Simulation summary

crystal & system & theory & remark & XPS chemical shift of Ni 2p3/2 from the substrate component [eV] & Ni 2p3/2 CLS in the initial-state approximation, relative to the substrate peak [eV] & core-hole screening contribution to the Ni 2p3/2 BE shift relative to the substrate signal [eV] \\
\hline
bare NiSi(010), in the setting Pnma, whose b is the shortest axis & surface Ni atom (bonded to 4 Si, and to C of the adsorbate; level with the adsorbate-free surface's top heavy atom) beside reacted EtCOOH (split into C3H5O (on Ni and Si) and OH (on Si)), coverage 0.89 per nm² & r²SCAN ΔSCF on r²SCAN+rVV10 geometries & its lab check passed, but had no case like this; the thin slab distorts; the surface is metastable, as it has a lower form; other products may be lower & -0.75 & -0.75 & 0.00 \\